First-principles data

According to r²SCAN+rVV10, Co₅Al₃ (Im3̄m) has an average volume per atom of 11.3 Å³/atom.